Computed values

Al2As3PSr3 [C2], +2.4% axial strain along [100] at fixed cross-section by DFT (PBEsol) => energy relative to the unstrained cell 4.185 meV/atom, uniaxial stress, positive in tension 2.086 GPa
B2NP [P-4m2] by GFN1-xTB (tight binding) (remark: without LO-TO splitting) => highest zone-center phonon frequency 909 cm⁻¹
RhScTi [P-62m] by PET-OMAD-S (machine-learned potential) (remark: without LO-TO splitting) => highest zone-center phonon frequency 286 cm⁻¹
At4Cl3FMg4 [I-42m] by HSE06+D3 => theoretical band gap 2.23 eV
Hg2SeTe [P3m1], +2.25% uniaxial strain along [1-100] by DFT (r2SCAN) => lattice constant a 4.574 Å, lattice constant c 14.70 Å, density 7.712 g/cm³, mean distance to the nearest neighbour 2.739 Å, shortest distance from Se to its first shell of neighbours 2.678 Å, longest distance from Se to its first shell of neighbours 2.758 Å
Br3Sr [P-1] by DFT (r2SCAN) => lattice constant a 5.716 Å, lattice constant b 7.130 Å, lattice constant c 8.142 Å, density 3.771 g/cm³, mean distance to the nearest neighbour 2.880 Å
LaAgMgAl4 [P4/mmm] by PET-OMAD-S (machine-learned potential) => formation energy -0.14 eV per atom
AgMgPdY [F-43m] by LAK => density of states within about 0.2 eV of the Fermi level 0.649 states/eV per atom, mean Fermi velocity 6.028 10⁵ m/s
InAl4PAs4 [R3m] by DFT (r2SCAN) => lowest optical phonon at the zone centre (negative if imaginary) 43.55 cm⁻¹, mean electronic relative permittivity 8.592, long-wavelength refractive index (mean over directions) 2.931
GeIrTa [F-43m] by PET-OMAD-S (machine-learned potential) => longitudinal speed of sound in a polycrystal 4.598 km/s, transverse speed of sound in a polycrystal 1.892 km/s, elastic Debye temperature 244.5 K
ScBiOS2 [Ima2] by DFT (PBEsol) => lowest optical phonon at the zone centre (negative if imaginary) -63.88 cm⁻¹, mean electronic relative permittivity 11.62, long-wavelength refractive index (mean over directions) 3.409
La3Rb3S3SeTe2 [Cm] by r2SCAN+SOC (remark: doubtful) => mean electron effective mass 0.68 electron masses
PbSbO2I [I4mm] by DFT (r2SCAN) => lowest optical phonon at the zone centre (negative if imaginary) 60.22 cm⁻¹
AgBa2Br6K [R3] by MACE-MPA-0 (machine-learned potential) => volume 40.2 Å³ per atom
AlSc2Zn [P4/mmm], ε_biax = +2% in the (110) plane by DFT (r2SCAN) => volume 19.5 Å³ per atom
Ca2VO3 [C2/m] by optB86b-vdW => largest spin moment on one atom 2.290 μB